At the r²SCAN+SOC level, the (001) surface of RhTa (P2/m) (slab thickness = 4.5 Å) shows a D(E) averaged from about 0.2 eV below to about 0.2 eV above EF of 1.160 states/eV per atom. According to DFT-r2SCAN, the (0001) surface of Cu3Pd3Cr (P6_3/m) (slab thickness = 11.0 Å) (remark: not the ground state) has a D(E) averaged from about 0.2 eV below to about 0.2 eV above EF of 0.650 states/eV per atom, a spin polarization near the Fermi level of 59.85 % and a largest local spin magnetic moment μ_spin of 3.690 Bohr magnetons. At the DFT-r2SCAN level, the (10-10) surface of Pd6Ge2S (P-62m) (slab thickness = 6.0 Å) shows a D(E) averaged from about 0.2 eV below to about 0.2 eV above EF of 0.405 states/eV per atom. According to DFT-r2SCAN, the (0001) surface of AlPdMg2 (P6_3/mmc) (slab thickness = 8.6 Å) has a D(E) averaged from about 0.2 eV below to about 0.2 eV above EF of 0.295 states/eV per atom. At the DFT (LDA) level, a nanosheet of PtSn2TaSe8 (Pm) (1 ML) shows a D(E) averaged from about 0.2 eV below to about 0.2 eV above EF of 0.257 states/eV per atom. According to HSE12s+SOC, a thin film exposing the (110) face of InPt2Sc (thickness ≈ 7 Å, Sn substituted for the outermost In) (remark: doubtful) has a D(E) averaged from about 0.2 eV below to about 0.2 eV above EF of 0.323 states/eV per atom. At the DFT-HSE06 level, Al2Mo3W3 (R32) shows a D(E) averaged from about 0.2 eV below to about 0.2 eV above EF of 0.368 states/eV per atom. At the HISS level, the (100) surface of CuRhTi6 (I4/mmm) (slab thickness = 4.3 Å) shows a D(E) averaged from about 0.2 eV below to about 0.2 eV above EF of 0.709 states/eV per atom. At the rVV10 level, the (100) surface of BaIrCu (C2/m) (5.3 Å film) shows a D(E) averaged from about 0.2 eV below to about 0.2 eV above EF of 0.460 states/eV per atom. At the GAM level, the (0001) surface of Rh3Ru (P6_3/mmc) (slab thickness = 8.6 Å) shows a D(E) averaged from about 0.2 eV below to about 0.2 eV above EF of 1.704 states/eV per atom. According to MS-B86bl, Al4YMg (Immm) has a D(E) averaged from about 0.2 eV below to about 0.2 eV above EF of 0.352 states/eV per atom. At the DFT-HSE06 level, the (010) surface of NiLa5Te2 (Pbam) (slab thickness = 12.5 Å) shows a D(E) averaged from about 0.2 eV below to about 0.2 eV above EF of 0.734 states/eV per atom.